First-principles data

With PBEsol ΔSCF on r2SCAN+rVV10 geometries, we obtain for an N atom (in ClH7HfN3Si; bonded to 2 H, Si and Hf) of the adsorbed product of the step Hf-N-H* + SiH2Cl2 → Hf-N-SiH2Cl* + HCl (earlier: HfCl4 binds at N-H and loses Cl as HCl, then NH3 replaces the grafted group's Cl with NH2, releasing HCl (three times)) on Si₃N₄(0001) (β phase, NH₂: 6.0 nm⁻², NH: 6.0 nm⁻²) (surface concentration Γ = 0.67 nm⁻²) (remark: its lab check passed, but had no case like this; the product may have lower forms) a N 1s BE (vs. E_vac of the adsorbate-free surface, one-point calibration to experiment) of 402.04 eV and a N 1s binding energy shift relative to the substrate peak of 1.49 eV. Calculations on an N atom (in N2O; bonded to N and O) of reacted N2O (turned into CH3N2O (with CH3 from the slab, on Si)) on α-cristobalite SiO2(101) with 4.9 Si-CH3 per nm² (coverage 0.61 per nm²) with PBEsol ΔSCF on r2SCAN+rVV10 geometries (remark: its lab check passed, but had no case like this; other products may be lower; less sure, as electrons probably drifted into a level that the hole pulls down) yield a N 1s BE (vs. E_vac of the adsorbate-free surface, one-point calibration to experiment) of 406.98 eV.